Formula  Symmetry  Functional  Remark  r2SCAN energy of H2 fragments coadsorbed on neighboring sites [eV]
ZrTi2GeSi5 (010) surface  Cmcm  r²SCAN  on (010), next to Ge  -0.15